[r²SCAN+rVV10] AlMe2(OiPr) adsorbed on bare Ge(100), with buckled dimers (p(2×2)), adsorbed without dissociation, 0.78/nm² (remark: this method missed its lab check; counts from the monomer, though the vapour can be largely dimers): energy of adsorption, negative when adsorption is favorable = -2.06 eV
[rev-vdW-DF2] acetylacetone (enol) adsorbed on bare C54-TiSi2(001), adsorbed without dissociation, 0.64/nm² (remark: not checked against measurements; the thin slab distorts; the surface is metastable, as it has a lower form): energy of adsorption, negative when adsorption is favorable = -2.29 eV
[optB88-vdW//rev-vdW-DF2] WF₄/t-WSi₂(112) (Si-terminated) (remark: the same calculation in rev-vdW-DF2 missed its lab check; some starts fell apart, so it may be short-lived): Ead (negative = bound) = -2.58 eV, formation energy w.r.t. W(s) + HF(g) + H₂(g) = -2.68 eV
[r²SCAN+rVV10] BCl₃ on dried a-SiO₂, free OH density 1.4 × 10¹⁴ cm⁻², with strained, exposed Si, adsorbed without dissociation, 0.69/nm² (remark: this method missed its lab check; one small patch, and a learned potential made the glass; the surface is metastable, as it has a lower form; at best metastable, as a reacted form is lower in r2SCAN+rVV10): energy of adsorption, negative when adsorption is favorable = -0.55 eV
[r²SCAN+rVV10] CF₄ on clean NiAl(110), adsorbed without dissociation, 1.08/nm² (remark: this method missed its lab check): energy of adsorption, negative when adsorption is favorable = -0.17 eV
[rev-vdW-DF2//r²SCAN+rVV10] PH₃ on chlorinated m-HfO₂(1̄11) with 2.3 on-top and 6.9 bridge-bonded Cl per nm², adsorbed without dissociation, 0.76/nm² (remark: not checked against measurements): energy of adsorption, negative when adsorption is favorable = -0.22 eV
[HSE06-D3//r²SCAN+rVV10] HfCl4 adsorbed on amorphous Al2O3 with 7.2 OH per nm², coverage 0.90 per nm², intact (remark: not checked against measurements; one small patch, and a learned potential made the glass; the surface is metastable, as it has a lower form; a bond of the surface opens): energy of adsorption, negative when adsorption is favorable = -2.77 eV
[optB88-vdW//rev-vdW-DF2] CH₃CHCH₂ on Co/Si-terminated CoSi(100) with 15.4 preadsorbed Si atoms per nm², slab area 1.17 × 10⁻¹⁴ cm² per cell (remark: the same calculation in rev-vdW-DF2 missed its lab check on clean surfaces; the surface itself rearranges): Ead (negative = bound) = -1.74 eV, change in adsorbate binding energy from the clean surface (positive = weakened, negative = strengthened) = -0.46 eV
[rev-vdW-DF2] CH₃C(O)CHO/Cu(111) (remark: this method missed its lab check): Ead (negative = bound) = -1.13 eV, ΔEf (vs. CH₄(g), H₂O(g), H₂(g)) = 3.87 eV
[rev-vdW-DF2] SiH₄ on clean TiN(100), adsorbed without dissociation, 0.86/nm² (remark: the same calculation in r2SCAN+rVV10 missed its lab check): energy of adsorption, negative when adsorption is favorable = -0.59 eV
[ωB97M-V//r²SCAN+rVV10] HfCl₄ adsorbed on bare tetragonal SrTiO₃(001) with TiO₂ termination, adsorbed without dissociation, 0.83/nm² (remark: not checked against measurements; the real surface's reconstruction is left out): energy of adsorption, negative when adsorption is favorable = -5.53 eV
[RPBE//rev-vdW-DF2] CH3I adsorbed on Mo(321) (remark: the same calculation in rev-vdW-DF2 missed its lab check): Ead (negative = bound) = -0.67 eV, ΔEf (vs. CH₄(g), HI(g), H₂(g)) = 0.07 eV
[rev-vdW-DF2] adsorbed PH₃ on bare Al(111), adsorbed without dissociation, 0.91/nm² (remark: the same calculation in r2SCAN+rVV10 missed its lab check): energy of adsorption, negative when adsorption is favorable = -0.40 eV
[rev-vdW-DF2] MeCHO adsorbed on bare β-Mo2N(001), adsorbed without dissociation, 0.69/nm² (remark: the same calculation in r2SCAN+rVV10 missed its lab check; the surface is metastable, as it has a lower form): energy of adsorption, negative when adsorption is favorable = -2.00 eV
[RPBE-D3//r²SCAN+rVV10] adsorbed atomic O on GaN(101̄0) with all top Ga sites OH-terminated and all top N sites H-terminated (one per site), at an adsorbate coverage of 1.01 per square nanometre (remark: not checked against measurements; a bond of the surface opens): energy of adsorption, negative when adsorption is favorable = -2.08 eV, binding energy relative to ½ O₂ (negative = more stable than ½ O₂) = 0.81 eV
[r²SCAN+rVV10] AlCl₃ adsorption complex on an isolated two-dimensional WSe₂ single layer, adsorbed without dissociation, 0.66/nm² (remark: not checked against measurements; counts from the monomer, though the vapour can be largely dimers): energy of adsorption, negative when adsorption is favorable = -0.76 eV
[HSE06-D3//r²SCAN+rVV10] NEt3 adsorbed on Si(100)-(2×1), with one OH and one H on each dimer, and every OH on the same side of the row, adsorbed without dissociation, 0.85/nm² (remark: not checked against measurements): energy of adsorption, negative when adsorption is favorable = -0.89 eV
[optB88-vdW//rev-vdW-DF2] TaI₃ adsorbate on an ε-TaN(101̄1) slab with N termination (remark: the same calculation in rev-vdW-DF2 missed its lab check; some starts fell apart, so it may be short-lived): Ead (negative = bound) = -6.68 eV, formation energy w.r.t. Ta(s) + HI(g) + H₂(g) = -6.54 eV
[ωB97M-V//r²SCAN+rVV10] adsorbed SF₆ on a bare β-Ga₂O₃ (010) surface, adsorbed without dissociation, 0.73/nm² (remark: not checked against measurements; the surface is metastable, as it has a lower form): energy of adsorption, negative when adsorption is favorable = -0.44 eV
[r²SCAN+rVV10//rev-vdW-DF2] Al(N(CH₃)₂)3* on Al-terminated Al₃Ti(110) (remark: the same calculation in rev-vdW-DF2 missed its lab check): Ead (negative = bound) = -2.85 eV, E_form using solid Al and CH₄, NH₃ and H₂ gases as references = 2.87 eV
[optB88-vdW//rev-vdW-DF2] Rh(CH₂CHCH₂)₃ adsorbed on Rh(111) already carrying 5.7 CO adsorbates per square nanometre, slab area 1.57 × 10⁻¹⁴ cm² per cell (remark: the same calculation in rev-vdW-DF2 missed its lab check on clean surfaces): Ead (negative = bound) = -2.40 eV
[RPBE-D3//r²SCAN+rVV10] AlMe2Cl adsorbed on bare monoclinic ZrO2(-111), adsorbed without dissociation, 0.75/nm² (remark: not checked against measurements; counts from the monomer, though the vapour can be largely dimers): energy of adsorption, negative when adsorption is favorable = -2.28 eV
[RPA@PBEsol//r²SCAN+rVV10] AlMe2Cl adsorbed on bare Cu2O(111), coverage 0.81 per nm², intact (remark: not checked against measurements; counts from the monomer, though the vapour can be largely dimers; the surface is metastable, as it has a lower form; at best metastable, as a reacted form is lower in r2SCAN+rVV10): energy of adsorption, negative when adsorption is favorable = -2.74 eV
[rev-vdW-DF2] adsorbed SiHCl₃ on Si-terminated TaSi₂(101̄2) (remark: this method missed its lab check; some starts fell apart, so it may be short-lived): Ead (negative = bound) = -0.40 eV, ΔEf (vs. HCl(g), SiH₄(g), H₂(g)) = -2.82 eV
[RPBE//rev-vdW-DF2] AlHCl₂ adsorbed on an aluminum-terminated γ-TiAl(110) slab (remark: the same calculation in rev-vdW-DF2 missed its lab check): Ead (negative = bound) = -1.34 eV, formation energy w.r.t. Al(s) + HCl(g) + H₂(g) = -2.96 eV
[ωB97M-V//r²SCAN+rVV10] GaMe3 adsorbed on amorphous InGaZnO4 with 6.9 OH per nm², adsorbed without dissociation, 0.86/nm² (remark: not checked against measurements; one small patch, and a learned potential made the glass; the surface is metastable, as it has a lower form; at best metastable, as a reacted form is lower in r2SCAN+rVV10): energy of adsorption, negative when adsorption is favorable = -1.25 eV
[r²SCAN+rVV10] Hf(MeCp)2Me(OMe) adsorbed on bare Co(0001), adsorbed without dissociation, 0.68/nm² (remark: this method missed its lab check; at best metastable, as a reacted form is lower in r2SCAN+rVV10): energy of adsorption, negative when adsorption is favorable = -1.61 eV
[rev-vdW-DF2//r²SCAN+rVV10] EtI adsorbed on amorphous Si2N2O with 1.7 NH2, 3.4 OH and 3.4 NH per nm², adsorbed without dissociation, 0.85/nm² (remark: not checked against measurements; one small patch, and a learned potential made the glass; the surface is metastable, as it has a lower form): energy of adsorption, negative when adsorption is favorable = -0.49 eV
[r²SCAN+rVV10//rev-vdW-DF2] adsorbed HCN on Al/Ir-terminated IrAl(110) (remark: the same calculation in rev-vdW-DF2 missed its lab check): Ead (negative = bound) = -1.54 eV, ΔEf (vs. CH₄(g), NH₃(g), H₂(g)) = 2.04 eV
[RPBE//rev-vdW-DF2] CH3I adsorbed on Si-terminated NiSi2(111) (remark: the same calculation in rev-vdW-DF2 missed its lab check): Ead (negative = bound) = 0.10 eV, ΔEf (vs. CH₄(g), HI(g), H₂(g)) = 0.84 eV
[r²SCAN+rVV10] NH2 adsorbed on chlorinated rutile TiO2(110), with 2.6 terminal Cl and 2.6 bridging Cl per nm², coverage 0.87 per nm², intact (remark: not checked against measurements; depends on the slab's thickness): energy of adsorption, negative when adsorption is favorable = -1.54 eV
[RPBE//rev-vdW-DF2] AlCpI2 adsorbed on Al/Rh-terminated RhAl(110) (remark: the same calculation in rev-vdW-DF2 missed its lab check; some starts fell apart, so it may be short-lived): Ead (negative = bound) = -0.98 eV, E_form using solid Al and CH₄, HI and H₂ gases as references = 3.64 eV